Computed values

* rock-salt BaO (Fm-3m): an optimally tuned hybrid (PBE-based, with a spin-orbit correction) calculated optimally tuned hybrid-functional separation between the lowest direct gap and the fundamental gap 0.00 eV
* monoclinic Te2O5 (#4), fluorine replacing oxygen (FO): the study of a defect (r2SCAN, against HSE06's band edges) defect formation energy at mid-gap under the most favorable growth conditions 0.01 eV
* tetragonal TlNiS (#88): DFT-LDA calculated band gap 0.00 eV
* rhombohedral Na2HfCl6 (#148): HSE06+D3 calculated band gap 5.48 eV
* Ba2CaMoO6 (Fm-3m), (100) surface: DD-RSH-CAM, as a correction to r2SCAN (remark: from the mean of two faces 1.0 eV apart; about 0.4 eV more on a face of like energy) ionisation energy (DD-RSH-CAM) 6.52 eV, DD-RSH-CAM electron affinity 1.96 eV
* orthorhombic ordered CdTe0.75Se0.25 (#25), arsenic replacing selenium (AsSe): r2SCAN+rVV10, against HSE06's band edges acceptor level above the VBM 0.39 eV, depth of the deepest CTL from the closest band edge 0.39 eV
* rhombohedral Cs2Ag3Bi2 (#166): r²SCAN (remark: the magnetic order is undecided) highest magnetic moment on any atom 0.14 Bohr magnetons, spontaneous magnetization 0.04 T, modulus of the electron spin polarization P(EF) 100 %
* BaCdO2 (Pnma): G0W0@r2SCAN, before the exciton calculated G₀W₀ quasiparticle gap (excitonic effects neglected) 2.47 eV